DFT results

crystal & symmetry & case & method & remark & result \\
\hline
Rh(CH$_{2}$CHCH$_{2}$)(CH$_{2}$CHCH)* → Rh(CH$_{2}$CHCH$_{2}$)* + CH$_{2}$CHCH* on the Al/Rh-terminated RhAl(110) surface with 11.9 preadsorbed Al atoms/nm² & - & surface cell area 1.01 nm² & optB88-vdW//rev-vdW-DF2 & the same calculation in rev-vdW-DF2 missed its lab check on clean surfaces' barriers; DFT didn't follow the whole path & reaction barrier measured from the adsorbed reactant 0.30 eV; E$_{TS}$ − E(separately adsorbed products) 1.58 eV \\
trigonal Nb$_{2}$N & P$\bar{3}$1m & Ir$_\text{i}$ center & PBEsol on r²SCAN geometries & not checked against measurements; a lower, disordered structure isn't counted & dissolution energy of Ir, referenced to bulk Ir 6.08 eV \\
cubic IrAl & Pm$\bar{3}$m & palladium diffusion via vacancies, substitutional on the Al site, paired with V_Al & RPBE on r²SCAN geometries & the same calculation in r2SCAN missed its lab check; may not be converged with the cell's size & activation energy of diffusion at a fixed vacancy concentration 3.30 eV \\
dissociation of adsorbed Al(CH$_{3}$)$_{3}$ into adsorbed Al(CH$_{3}$)$_{2}$ and CH$_{3}$ on the Al/Ni-terminated NiAl(110) surface bearing 2.1 PF$_{3}$ per nm² & - & surface cell area 0.94 nm² & RPBE//rev-vdW-DF2 & the reactant is unbound in this method, so this means little & reaction barrier measured from the adsorbed reactant 0.25 eV \\
In adatom on freestanding pristine 1H-MoS$_{2}$ monolayer, biaxially stretched by 6% & - & as adsorbed & r²SCAN+rVV10 & - & Bader partial charge of indium 0.73 e; distance of closest approach between In and S atoms 2.89 Å; distance of closest approach between In and Mo atoms 3.60 Å \\
reaction Mo((CH3)3CN)2(N(CH3)2)2* → Mo(CH3C(CH2)(CH3)N)((CH3)3CN)(N(CH3)2)2* + H* on Si-terminated tetragonal MoSi2(112) precovered with 2.4 N(CH3)2 per nm² & - & surface cell area 1.65 nm² & harmonic transition-state theory on RPBE//rev-vdW-DF2 & the layer rearranges into a higher form than its reference, and a lower one may exist; may be too fast, as any rise to the separated fragments isn't counted; the reactant is unbound in this method, so this means little & log10 k$_{fwd}$ (s⁻¹) at 200 °C -9.0; log10 k$_{fwd}$ (s⁻¹) at 300 °C -5.3; log10 k$_{fwd}$ (s⁻¹) at 400 °C -2.8 \\
Zr interstitial in a-WSi$_{2}$ & - & initially placed in the largest voids and relaxed, averaged over sites & RPBE on r²SCAN geometries & not checked against measurements; a learned potential made the glass; the glass settled further at some sites & heat of solution relative to bulk Zr -1.10 eV \\
amorphous In-Zn oxide (In:Zn = 1:3) & - & O atom (bonded to 4 Zn; 3.91 Å from the defect) at an O vacancy (charge 0; the missing O was bonded to 4 Zn; nearest metals Zn at 1.6 Å, Zn at 1.8 Å, Zn at 1.9 Å, Zn at 2.1 Å and Zn at 3.5 Å) & r²SCAN & not checked against measurements; a learned potential made the glass; with the core hole its sign may differ & initial-state O 1s core-level binding energy shift relative to the O average in the defect-free film 0.10 eV; initial-state ΔBE(O 1s) vs. the same atom without the defect 0.09 eV \\
SiMe2Cl2 adsorbed on bare monoclinic HfO2(-111) & - & molecular adsorption, coverage 0.76 nm⁻² & r²SCAN+rVV10 & at best metastable, as a reacted form is lower in r2SCAN+rVV10 & net Bader charge of the adsorbate 0.04 e; adsorption-induced vacuum level shift -0.92 eV \\
amorphous ternary oxide containing indium and zinc in a mole ratio of 1 to 2 & - & 18 O atoms (those within 4 Å of the defect) at an O vacancy with one H 2.9 Å away (charge -1; as H on metal; the missing O was bonded to 1 In and 3 Zn; the metals nearest to the vacant site are Zn at 1.5 Å, Zn at 1.6 Å, Zn at 1.9 Å, In at 2.7 Å and In at 2.9 Å) & r²SCAN & not checked against measurements; a learned potential made the glass; metals trap two of the electrons, and in HSE06 such forms are almost never as stable as charge +1; without the cell's charged background, about 0.2 eV higher per unit of positive charge & mean O 1s binding energy shift in the initial-state approximation, relative to the same atoms without the defect -0.02 eV \\
α-cristobalite SiO$_{2}$(101) with an F coverage of 4.9 nm⁻² & - & ligand transfer F* + B(CH3)3 → CH3* + BF(CH3)2, which hands CH3 to a top Si atom (originally bonded to 3 O and 1 F), 1.63 nm² surface cell & r²SCAN+rVV10 & - & C-Si distance of the newly formed bond in the product 1.83 Å \\
amorphous ternary oxide containing gallium and zinc in a mole ratio of 2 to 1 & - & Ga atom (with a share of the trapped electrons; neighbours O at 1.91, 1.94, 1.96 and 2.05 Å; nearest metal Zn at 2.59 Å; 1.55 Å from the defect) at an O vacancy (charge 0; the missing O was bonded to 2 Ga and 1 Zn; nearest metals Zn at 1.5 Å, Ga at 1.6 Å, Ga at 1.8 Å, Ga at 3.1 Å and Ga at 3.3 Å) & LAK ΔSCF on r²SCAN geometries & not checked against measurements; a learned potential made the glass & Ga 2p XPS binding energy shift vs. the mean over Ga atoms in the defect-free film -0.42 eV \\